DFT results

According to DFT-r2SCAN, MnP-type VS (+1.6% uniaxial deformation along [100], cell otherwise fixed) has an avg. NN distance r_NN of 2.336 angstrom, a shortest V–neighbor distance in the first coordination shell of 2.336 angstrom and a maximum distance from V to its first-shell neighbors of 2.541 angstrom.

At the DFT-r2SCAN level, In6Ga2N (#225) (at the lattice parameters of Sc6Ga2N) shows an avg. NN distance r_NN of 2.443 angstrom and an average distance from the In site to the atoms in its nearest-neighbour shell of 2.255 angstrom.

According to DFT-r2SCAN, SbSO (#139) (at the lattice parameters of SbSeO) has an avg. NN distance r_NN of 2.232 angstrom and an average distance from the S site to the atoms in its nearest-neighbour shell of 2.089 angstrom.

According to DFT-r2SCAN, La2Ir3NiP4 (P-4m2) (remark: doubtful: the cell's symmetry or starting geometry may have kept it from a lower structure) has an avg. NN distance r_NN of 2.551 angstrom, a shortest P–neighbor distance in the first coordination shell of 2.362 angstrom and a maximum distance from P to its first-shell neighbors of 2.443 angstrom.

At the DFT-PBEsol level, Cs4Hg4Tl4BiSb3 (R3m) (on the lattice of Cs4Na4Tl4BiSb3) shows an avg. NN distance r_NN of 3.207 angstrom and an average distance from the Hg site to the atoms in its nearest-neighbour shell of 3.198 angstrom.

At the DFT-r2SCAN level, TiTe3Se (#40) (at the lattice parameters of HfTe3Se) shows an avg. NN distance r_NN of 2.809 angstrom and a ⟨d⟩ from the Ti site to its 8 NNs of 2.866 angstrom.

At the DFT-r2SCAN level, CeFeGe2 (#63) (at the lattice parameters of CeFeSi2) shows an avg. NN distance r_NN of 2.461 angstrom and an average distance from the Ge site to the atoms in its nearest-neighbour shell of 2.360 angstrom.

According to DFT-HSE06, Zn5HgSSe5 (#146) (at the lattice parameters of Cd5HgSSe5) has an avg. NN distance r_NN of 2.614 angstrom and a ⟨d⟩ from the Zn site to its 4 NNs of 2.623 angstrom.